DFT results

| formula | space group | case | theory | remark | isotropic hf interaction constant a of ⁶⁹Ga [MHz] | b(⁶⁹Ga) (axial hf term, A∥ = a + 2b) [MHz] |
|---|---|---|---|---|---|---|
| wurtzite GaN | P6_3mc, no. 186 | cobalt at the gallium position (CoGa), charge 0, spin 2, about Cs symmetry, nucleus: Ga with 4 N at 1.94 to 1.96 Å, 3.16 Å from the atom with the most spin | PBEsol on HSE06 geometries | not a gapped ground state in this method; the isotropic part lacks core polarization | 5.43 | 1.38 |